DFT results

DFT-HSE06 predicts that the (100) surface of K5AuI4 [I4/mmm] (9.8 Å film) has a conduction band minimum below the vacuum level of 1.85 eV.

SevenNet-l3i5+D3(BJ) (machine-learned potential) gives the SnFeNbLi (110) surface [No. 216] (t$_{film}$ = 6.5 Å) an E$_{surf}$ of 1.78 J m-2.